## Cu4In3AlSe8 (P1)
r2SCAN meta-GGA results
remark: signs depend on the cell's orientation
piezoelectric stress coefficient (e21): 0.00 C/m²
piezoelectric stress coefficient (e22): 0.00 C/m²
piezoelectric stress coefficient (e23): -0.01 C/m²
piezoelectric stress coefficient (e24): 0.00 C/m²
piezoelectric stress coefficient (e25): -0.09 C/m²
piezoelectric stress coefficient (e26): -0.09 C/m²